* cubic Co2P (dicobalt phosphide) (Fm-3m): r2SCAN meta-GGA speed of sound (shear waves, polycrystal) 4.117 km/s, elastic Debye temperature θD 612.4 K
* CoNiPt2 (Pmm2): PET-OMat-S (machine-learned potential) speed of sound (shear waves, polycrystal) 2.435 km/s, elastic Debye temperature θD 340.4 K
* Mn4GeTe5 (R-3m): DFT (PBEsol) (remark: not the ground state) speed of sound (shear waves, polycrystal) 2.153 km/s, elastic Debye temperature θD 249.5 K
* tetragonal AlPtFe2C (P4/mmm): DFT-LDA (remark: doubtful) speed of sound (shear waves, polycrystal) 2.897 km/s, elastic Debye temperature θD 434.5 K